MgTi5Ni6 [Immm]
functional: BLYP
density of states N(E) averaged over approximately EF ± 0.4 eV: 1.050 states/eV per atom

Au2Bi3 [P63/mmc]
functional: r²SCAN
remark: doubtful
density of states N(E) averaged over approximately EF ± 0.2 eV: 0.447 states/eV per atom

Ga₃NiY₃Si₂ [#189]
functional: HSE
remark: doubtful: it includes the strain energy of another functional's geometry
formation energy: -0.77 eV per atom

Ru₂GdB₂ (010) [#70], 6.7 Å slab
functional: GGA-PBEsol
density of states N(E) averaged over approximately EF ± 0.2 eV: 0.724 states/eV per atom
spin polarization near the Fermi level: -5.05 %
maximum spin magnetic moment on a single atom: 6.926 μB

MnWTa₂ (110) [#225], 8.8 Å slab
functional: r²SCAN
remark: doubtful
work function φ: 4.80 eV

GaCrSe₃ [#36], 2D sheet, number of layers: 1
functional: r2SCAN+rVV10
formation energy: -0.73 eV per atom

Al₅Cu₄Rh, film, in (110) orientation,, parent-cubic {310} orientation, with a thickness of about 9 Å
functional: GGA-PBEsol
work function φ: 4.33 eV

ordered Ba₀.₅Ca₀.₅ZnSn [#12]
functional: GGA-PBEsol
density of states N(E) averaged over approximately EF ± 0.4 eV: 0.285 states/eV per atom